Computed values

hydroxylated (111) surface of bixbyite-type In2O3 with a bridging OH coverage of 3.4 nm⁻², surface In atom (bonded to 6 O; 1.7 Å below the adsorbate-free surface's top heavy atom) beside reacted acetylacetone (enol) (split into C5H7O2 (on In) and H (on O)), adsorbate coverage of 0.56 per nm² | PBEsol ΔSCF on r²SCAN+rVV10 geometries (remark: its calibration, in a metal, may not carry over; other products may be lower) | binding energy Eb of the indium 3d5/2 level with respect to the vacuum level of the surface without adsorbates (calibrated to one measured line): 448.46 eV